DFT results

isolated Ti impurity in HfO2 at Δμ(O) = −2.8 eV by HSE06 hybrid DFT => structural relaxation energy associated with the first electron 0.987 eV, vertical excitation energy of the first trapped electron to the conduction band edge 2.92 eV, E_b 0.000 eV